amorphous In-Ga-Zn-O (In:Ga:Zn = 3:1:1), random O atom, pristine structure by r²SCAN with a full core hole (remark: such values missed their lab check; a learned potential made the glass) => onset energy E_onset of the O K absorption edge at 0.25 Mb (average of the 5 sites with a first coordination shell of 3 In, 1 eV broadening, calibrated against the measured ZnO peak) 531.10 eV, onset energy of oxygen K-shell absorption (0.25 Mb crossing, 1 eV spectral broadening, calibrated with the measured ZnO peak, average of the 7 atoms with bonds to 3 In and 1 Ga) 531.97 eV, onset energy E_onset of the O K absorption edge at 0.25 Mb (average of the 4 sites with a first coordination shell of 4 In, 1 eV broadening, calibrated against the measured ZnO peak) 531.64 eV, centroid of the O K-edge X-ray absorption spectrum between 528 and 548 eV, broadened by 1 eV, aligned to the experimental peak of ZnO and averaged over 32 sites 538.39 eV, centroid energy E_c of the O K-edge X-ray absorption spectrum (integration window 528–548 eV, 1 eV broadening, measured ZnO peak as energy calibrant, smallest value for 32 sites) 537.89 eV, maximum over 32 sites of the intensity-weighted mean energy of the O K-edge absorption in the 528–548 eV range, with 1 eV broadening and calibration to the measured ZnO peak 538.85 eV
pristine Mo(110), reaction [C2H5O]* + Mo(NtBu)2(NMe2)2 → NMe2* + [C2H5O]Mo(NtBu)2(NMe2) (Mo(NtBu)2(NMe2)2 = bis(tert-butylimido)bis(dimethylamido)molybdenum) at a full inhibitor layer of ethanol (bound by EtOH → C2H5O* + ½ H2; 5.9 per nm²), A = 1.54 nm² per cell by r²SCAN+rVV10 (remark: not checked against measurements) => adsorbed-product state energy with respect to the isolated reactants 0.31 eV
Ru(0001) (clean) vs. a-SiO2 (4.1 OH nm⁻²), initial uptake of (benzene)(1,3-cyclohexadiene)ruthenium after the inhibitor aniline (100 Pa; a layer with a one-molecule gap in each cell wherever it stays), precursor supplied at 10 Pa by transition-state theory on r²SCAN+rVV10 (no better than guessing on published processes) (remark: this method missed its lab check on sticking probabilities; first steps on ideal surfaces, not a film's selectivity; one patch of a glass that a learned potential made; the limits are for a further step that takes 1 s or no time; the slab has a lower form; this approach missed its lab check on selectivity; uptake on Ru(0001) may be too high; uptake on SiO2 may be too low) => lower limit of log10 r_uptake(Ru(0001)) − log10 r_uptake(SiO2) at 150 °C 1.6, lower limit of log10 r_uptake(Ru(0001)) − log10 r_uptake(SiO2) at 250 °C 2.3, lower limit of log10 r_uptake(Ru(0001)) − log10 r_uptake(SiO2) at 350 °C 2.8, upper bound of log_10(r_Ru(0001)/r_SiO2), r = uptake rate, at 150 °C 4.2, upper bound of log_10(r_Ru(0001)/r_SiO2), r = uptake rate, at 250 °C 7.1, upper bound of log_10(r_Ru(0001)/r_SiO2), r = uptake rate, at 350 °C 9.0
the reaction W(CO)4* → W(CO)3* + CO* on W(110) by optB88-vdW//rev-vdW-DF2 (remark: this method puts whole depositions too far uphill) => energy of reaction with all species adsorbed separately 0.14 eV
the gas-phase reaction Ru(cymene)(chd) → Ru(chd) + cymene, chd: 1,3-cyclohexadiene, cymene: p-cymene by a collision-limit estimate on CCSD(T)//PBE0-D3(BJ) with Lindemann falloff (remark: not checked against measurements) => common logarithm of an upper bound to k in s⁻¹ at 300 °C, N2 bath gas at 100 Pa -10.9
diamond cubic Si (space group Fd-3m), Ag on Si's site, net spin 2 μB at charge +1 and 1 μB at charge 0 by HSE (remark: the spin is unsure) => (1+/0) donor level above the valence band 0.28 eV, (1+/0) donor level below the conduction band 0.86 eV; vs experiment: Si (Fd-3m): defect level above the valence band 0.34 eV (for Ag, donor, Ag(D) centre), defect level below the conduction band 0.79 eV (for Ag, donor)
exchange reaction B(CH3)3(g) + SiH2Cl2(g) → BCl(CH3)2(g) + SiH2ClCH3(g) by transition-state theory with Eckart tunneling on ωB97M-V//ωB97X-D3(BJ) (remark: not checked against measurements) => log10(k_∞/cm³ molecule⁻¹ s⁻¹) at 100 °C -39.2, log10(k_∞/cm³ molecule⁻¹ s⁻¹) at 200 °C -34.1, log10(k_∞/cm³ molecule⁻¹ s⁻¹) at 300 °C -30.7, log10(k_∞/cm³ molecule⁻¹ s⁻¹) at 400 °C -28.3
reaction Ni(CH2CHCH)(Cp)* → Ni(Cp)* + CH2CHCH* on Al/Ni-terminated NiAl(110) by r²SCAN+rVV10//rev-vdW-DF2 (remark: the same calculation in rev-vdW-DF2 missed its lab check) => intrinsic activation energy of the surface step, from the adsorbed reactant 0.13 eV
F-bearing a-HfO2 in a rearranged geometry after 1:2 exchange of O for F at 0.8 O sites/nm², reaction O(surface) + 2 HF(g) → 2 F(surface) + H2O(g), surface area of 1.20 nm² per cell by r²SCAN+rVV10 (remark: not checked against measurements; one patch of a glass that a learned potential made) => average ΔE of reaction over the coverage range from zero to the present coverage -1.64 eV
LuNi4B (space group P6/mmm), relaxed using the r2SCAN functional by r²SCAN with spin–orbit coupling + Boltzmann transport with a constant mean free path (remark: not checked against measurements) => transverse ordinary magnetoresistance Δρ/ρ_0 (three-axis mean, B × mean free path = 100 T·nm) 2.7 %, transverse ordinary magnetoresistance Δρ/ρ_0 (three-axis mean, B × mean free path = 1000 T·nm) 57 %, three-axis-averaged longitudinal orbital magnetoresistance at Bλ = 100 T·nm 1.4 %, three-axis-averaged longitudinal orbital magnetoresistance at Bλ = 1000 T·nm 27 %
gas-phase dissociative ionization e⁻ + Si(NMe2)2 → Si(NMe2)⁺ + NMe2 + 2 e⁻ by PBE0-D3(BJ)//ωB97X-D3(BJ) (remark: not checked against measurements) => reaction threshold energy from thermochemistry at 0 K 9.91 eV
Si-N bond breaking by H2O (H3PO4-assisted, aqueous, Si3N4 cluster model Si(NH2)F2-NHSiH3), 1 M etchant, 3 more waters treated explicitly, associative channel by r²SCAN-D4/SMD//B3LYP-D4 (remark: this method missed its lab check; the change with temperature is unreliable; probably overstates the barrier, as another protonated group would leave first; ωB97M-V's Si-N barriers are far below those from measured etch rates) => log10 of the Eyring rate constant per bond (s⁻¹) at 80 °C and 1 M etchant 4.2, log10 of the Eyring rate constant per bond (s⁻¹) at 160 °C and 1 M etchant 5.1
bilayer of a-HfO2 on top of a-Al2O3, Al atom (bonded to 5 O at 1.81 to 1.92 Å; 0.5 Å into the amorphous Al2O3 from the interface) in a stack by HSE (remark: one small model of the interface) => q_IAO(Al) in the ground state 1.28 e
α-quartz silicon dioxide (space group P3_221), Bi replacing Si by DD-RSH-CAM => nearest-neighbor Bi-O distance (charge state -3) 2.09 angstrom, Bi off-site displacement, q = -3 0.87 angstrom
low-density a-InGaZnO4 model with ρ = 5.53 g·cm⁻³, 24 Ga atoms, defect-free, melt-quenched sample 4 by LAK on r²SCAN geometries (remark: such values missed their lab check; a learned potential made the glass) => mean absolute ⁷¹Ga quadrupolar coupling constant C_Q over all sites 14.5 MHz, mean absolute ⁷¹Ga C_Q of the 22 GaO4 sites 15.2 MHz
amorphous In-Ga-Zn-O (In:Ga:Zn = 1:3:2), Zn atom (bonded to 4 O; 3.27 Å from the defect) at interstitial H (charge -1; as a hydroxyl; nearest metals Ga at 2.4 Å, Zn at 2.6 Å, In at 3.0 Å, Ga at 3.1 Å and Zn at 3.3 Å) by HSE06 on r²SCAN geometries (remark: such values missed their lab check; a learned potential made the glass; metals trap two of the electrons, and in HSE06 such forms are almost never as stable as charge +1; includes a lasting rearrangement of the glass) => ⁶⁷Zn NMR quadrupolar coupling parameter C_Q 22.6 MHz
Re + Au system (two neutral atoms in free space), state: lowest found, energy reference: free atoms by scalar-relativistic r²SCAN (remark: not checked against measurements; lacks spin-orbit coupling, which matters here) => two-body interaction energy at 1.8 Å separation 6.699 eV, two-body interaction energy at 2 Å separation 0.765 eV, two-body interaction energy at 2.2 Å separation -1.677 eV, two-body interaction energy at 2.4 Å separation -2.446 eV
wurtzite ZnO (space group P63mc), N on O's site next to a vacancy of O, in the lowest form on its migration path by r²SCAN (remark: a rival form or path lies close; not checked against measurements) => lowest eigenvalue of the elastic dipole tensor in charge state +1, with the Fermi level at the VBM (positive for lattice expansion) 9.6 eV, middle of the three eigenvalues of the elastic dipole P, charge state q = +1, Fermi level pinned at the VBM, P > 0 for expansion 11.7 eV, largest principal value of the elastic dipole tensor in charge state +1 with the Fermi level at the VBM (positive for lattice expansion) 12.6 eV
hydroxylated hexagonal La2O3(0001) surface with 10.0 OH/nm², reaction O-H* + O-Hf(NEtMe)3* → (O)2Hf(NEtMe)2* + HNEtMe (later ligand exchange; following O-H* + Hf(NEtMe)4 → O-Hf(NEtMe)3* + HNEtMe; the grafted Hf is bonded to one O and one OH of the surface), A = 1.20 nm² per surface cell by transition-state theory on HSE06-D3(BJ)//r²SCAN+rVV10 (remark: r2SCAN+rVV10 missed its lab check on barriers) => log₁₀ of the first-order rate constant for barrier crossing at 100 °C, in s⁻¹ 10.6, log₁₀ of the first-order rate constant for barrier crossing at 200 °C, in s⁻¹ 11.1, log₁₀ of the first-order rate constant for barrier crossing at 300 °C, in s⁻¹ 11.4, log₁₀ of the first-order rate constant for barrier crossing at 400 °C, in s⁻¹ 11.6
gas-phase dissociation Pd(allyl)(NH2)⁻ → Pd(NH2)⁻ + allyl by ωB97M-V//ωB97X-D3(BJ) (remark: not checked against measurements) => energy of dissociation at 0 K 2.23 eV
gaseous [Ti(nPr)4]2 by PBE0-D3(BJ) => central-atom-to-ligand Ti-C distance 2.075 angstrom, IAO charge on the central Ti 1.39 e, QTAIM charge on the central Ti 1.92 e, M···M distance (M = central atom) 5.076 angstrom
RuAl (space group Pm-3m), free-standing 1.04 nm thick (100) film, 7 atomic layers, both faces Al-terminated, with 5.6 F atoms/nm² adsorbed in an ordered layer on the top face, 300 K, current along [010] by r²SCAN (remark: not checked against measurements) => G_ball/W 11.7 G₀/nm, ballistic conductance per unit cross-sectional area 0.868 ×10¹⁵ S/m², ballistic conductance per area normalized to the bulk value 0.685, conductivity relative to bulk at the same constant relaxation time 0.595, ballistic conductance relative to the clean film along the same crystal direction 1.15
elementary step CH3CH2C* + * → CH3CHC* + H* on Ru(10-11) by optB88-vdW//rev-vdW-DF2 (remark: the same calculation in rev-vdW-DF2 missed its lab check) => intrinsic activation energy of the surface step, from the adsorbed reactant 0.59 eV
the reaction CH3CH2OH* → CH2CH2OH* + H* on Co(0001) by RPBE//rev-vdW-DF2 => intrinsic activation energy of the surface step, from the adsorbed reactant 1.18 eV, apparent activation energy relative to the gas-phase reactant 1.24 eV